1. NbMoS4 (P-6m2): r²SCAN+rVV10 D(E) averaged from about 0.2 eV below to about 0.2 eV above E_F 0.415 states/eV per atom
2. trigonal Al2NP (No. 156): r2SCAN G_Hill 68.37 GPa, isotropic Young's modulus in the Voigt–Reuss–Hill (VRH) scheme 173.0 GPa, c11 210.6 GPa, c12 76.05 GPa, c13 65.17 GPa, c33 278.0 GPa
3. rhombohedral ordered PtSi0.25Ge0.75 (No. 146), cell parameters taken from Co4SiGe3: r2SCAN total density of states (TDOS) at E_F 0.213 states/eV per atom
4. monoclinic Cd3Zn3STe5 (No. 8): PBE CBM effective mass 0.09 m₀
5. CuNi4GaSe8 (F-43m), -1.5% biaxial strain in the (110) plane: PBEsol crystal density 6.571 g/cm³, mean nearest-neighbour (NN) spacing 2.377 Å, smallest first-neighbour distance of copper 2.367 Å, longest Cu bond length in the first coordination shell 2.375 Å
6. orthorhombic titanium vanadium tungsten nitride TiV2WN4 (No. 25), -0.8% (001) biaxial strain: PBE longest W bond length in the first coordination shell 2.114 Å, out-of-plane strain normal to (001) 0.409 %
7. Sr3VMnO8 (R3m): PBEsol net magnetic moment μ 0.15 μ_B/atom
8. 2H-GaP, under uniaxial strain of +2.4% in the [11-20] direction, other dimensions fixed: PBE strain energy per atom 5.394 meV/atom, σ (uniaxial, tension positive) 3.374 GPa